Simulation summary

| Compound | Symmetry | System | Method | Result | experiment |
|---|---|---|---|---|---|
| LaScTeO6 | P-31c, #163 | - | HSE06 | theoretical E_gap 5.32 eV | - |
| RbTl2NbO4 | Imm2, #44 | - | r²SCAN | net magnetic moment μ 0.00 μ_B/atom | - |
| FeCo | Fd-3m, #227 | - | r²SCAN | net magnetic moment μ 2.34 μ_B/atom | FeCo (CsCl type (B2), Pm-3m): saturation moment per atom 2.35 μB (atomically ordered) |
| Sc4O | Cmce | - | PBEsol | mass per unit volume 3.48 g/cm^3; signed distance to the hull of all other phases (positive above) 43 meV atom⁻¹; electronic density of states at the Fermi level N(EF) 1.37 per eV per atom | - |
| rock-salt MgS | Fm-3m | temperature: 300, mass of: S, mass: 71.0 | Boltzmann equation in r2SCAN, with S's mass set to 71 | relative coherence contribution to the lattice thermal conductivity at 300 K (BTE, r2SCAN, one element's mass changed) 0.72 %; r2SCAN BTE 4ph share of heat-carrying phonon scattering at T = 300 K with mass substitution on one element 18.1 %; mean free path Λ50 at which the normalized cumulative κ_lat reaches 0.5 (r²SCAN BTE, one element's mass modified, T = 300 K) 55.4 nm; κL along a at 300 K (BTE, r2SCAN, one element's mass modified) 16.48 W/mK; κL along b at 300 K (r2SCAN, phonon BTE, modified mass for one element) 16.48 W/mK; c-axis lattice thermal conductivity at 300 K from the Boltzmann transport equation in r2SCAN with the atomic mass of one element altered 16.48 W/mK | - |
| CrTi3Te6 | C2/m, #12 | - | r²SCAN | highest magnetic moment on any atom 3.66 μB; net magnetization 0.02 T; modulus of the electron spin polarization P(EF) 20 %; lowest energy among non-FM spin configurations, referenced to FM -17 meV per magnetic atom | - |
| scheelite-type BiAsO4 | - | - | HSE06 | theoretical E_gap 4.38 eV | - |
| 4H-ZnS | - | - | HSE06 | theoretical E_gap 3.41 eV | band gap 3.85 eV (4H) |
| Ba3OTe2 | P4/nmm, #129 | - | r²SCAN | G 10 GPa; Young's modulus E 27 GPa | - |
| L10 PdCd | - | - | r²SCAN | ΔEf -0.46 eV per atom | - |
| Cs2VCl6 | Fm-3m, #225 | - | r2SCAN with the gap of HSE06, with independent particles | k (film, λ = 193 nm) 0.78; film refractive index at 193 nm 1.71 | - |
| Ba3Cu4As4(110) | Immm, #71 | - | r²SCAN | workfunction 2.98 eV | - |